{"formula": "vacant Ge site near the interface between a pseudomorphic Si₀.₅Ge₀.₅ layer and its Si(001) substrate", "case": "z = 4.9 Å into Si₀.₅Ge₀.₅, with z = 0 at interface 1, site surrounded by 2 Ge and 2 Si nearest neighbours", "xc": "HSE06", "remark": "one site in one model", "net spin moment (charge state -2) [μB]": 0.00, "shortest distance across the vacancy, Si-Ge (charge state -2) [Å]": 2.63}